According to r2SCAN+rVV10, FeO(O2)(SO4) (P-1) has a bulk modulus B0 of 19 GPa.

At the DFT-r2SCAN level, CaRh2Al3 (Cmcm) shows a Vzz(Ca) of -2.43 ×10²¹ V/m², an EFG asymmetry parameter η at the Ca site of 0.46, an absolute value of the nuclear quadrupole coupling constant of calcium of 2.40 MHz, a frequency of the uppermost Ca NQR line of 0.502 MHz, a Vzz(Rh) of -11.4 ×10²¹ V/m² and an EFG asymmetry parameter η at the Rh site of 0.11.

At the r2SCAN + SOC level, TlCaCl3 (Cmcm) shows a valence-band spin-splitting energy of 0.00 meV, a spin-splitting parameter α of the valence band of 0.00 eV Å, a spin-orbit-induced spin splitting in the conduction band of 0.00 meV and a CB spin-splitting coefficient α of 0.00 eV Å.

At the r2SCAN+rVV10 level, Cl4CsInTl2 (P2/m) shows a V/N of 34.2 Å^3/atom.

According to DFT-HSE06, Cs3F9Na2Sc (P-3m1) has a largest absolute integrated magnetization in any F atomic sphere of 0.34 μB.

According to DFT-HSE06, K3O6PuRb2 (C2/m) has a computed minimum direct band gap of 3.53 eV.

According to r2SCAN+rVV10, C5H4CuNS (C2/c) has a H–C nearest-neighbor distance of 1.08 Å, a N–C nearest-neighbor distance of 1.35 Å, a nearest-neighbour C–C distance of 1.38 Å, a C–S nearest-neighbor distance of 1.74 Å and a N–Cu nearest-neighbor distance of 1.97 Å.

According to DFT-r2SCAN, Ca3Ge7Rh2 (Cmmm) has a Rh–Ge nearest-neighbor distance of 2.41 Å, a nearest-neighbour Ge–Ge distance of 2.57 Å and a Ca–Ge nearest-neighbor distance of 2.98 Å.

At the GW (G0W0 from r2SCAN) level, INZn2 (Pnma) shows a computed minimum direct band gap of 3.38 eV, a quasiparticle renormalization factor Z at the VBM of 0.78, a quasiparticle residue at the bottom of the conduction band of 0.80, a computed SOC-corrected band gap of 3.18 eV and a computed direct band gap with SOC of 3.26 eV.

At the DFT-r2SCAN level, Rh3BiH (Pm-3m) shows an unscreened plasma frequency of 3.28 eV, a vF,rms of 2.95 ×10⁵ m/s and a ρ·λ of 14.3 ×10⁻¹⁶ Ω m².

At the DFT-r2SCAN level, AlCsF6Zn (Imma) shows an absolute value of the nuclear quadrupole coupling constant of zinc of 10.3 MHz, a frequency of the uppermost Zn NQR line of 3.06 MHz, a Vzz(Al) of 1.43 ×10²¹ V/m², an EFG asymmetry parameter η at the Al site of 0.03, an absolute value of the nuclear quadrupole coupling constant of aluminum of 5.05 MHz and a frequency of the uppermost Al NQR line of 1.52 MHz.

At the r2SCAN+rVV10 level, C8H8N2Br2 (C2/m) shows a computed Eg of 4.11 eV.

According to DFT-HSE06, C9H10N2O (P-1) has a computed minimum direct band gap of 3.87 eV and a computed SOC-corrected band gap of 3.81 eV.

According to r2SCAN+rVV10, C10H4N2S2 (P-1) has a ΔHf of 0.21 eV/atom.

At the DFT-r2SCAN level, CeCoGe2 (Cmcm) shows a Fermi-level DOS projected onto Ce 5d orbitals (per eV per Ce atom) of 0.38, a Fermi-level DOS projected onto Ce 4f orbitals (per eV per Ce atom) of 1.77, a Fermi-level DOS projected onto Co 3d orbitals (per eV per Co atom) of 0.69, a Fermi-level DOS projected onto Ge 4s orbitals (per eV per Ge atom) of 0.021 and a Fermi-level DOS projected onto Ge 4p orbitals (per eV per Ge atom) of 0.17.

At the DFT-r2SCAN level, wurtzite-stannite Cu2GeMnS4 shows an electron effective mass along [100] of 0.56 m_e, an electron effective mass along the c axis of 0.62 m_e and an electron effective mass along the b axis of 1.7 m_e.